Simulation summary

(dimethylamino)trimethylsilane adsorbed on hydroxylated SiO₂(101) in the α-cristobalite phase with 4.9 single (Q³) silanol sites per nm² (1.63 nm² periodic slab model) was studied in transition-state theory on ωB97M-V//r2SCAN+rVV10 (remark: not checked against measurements), where its Arrhenius E_des for intact molecular desorption at 250 °C equals 0.89 eV, its log10 of the molecular desorption rate constant in s⁻¹ at 150 °C equals 7.5, its log10 of the molecular desorption rate constant in s⁻¹ at 250 °C equals 9.5, its log10 of the molecular desorption rate constant in s⁻¹ at 350 °C equals 10.9 and its log10 of the molecular desorption rate constant in s⁻¹ at 450 °C equals 11.8.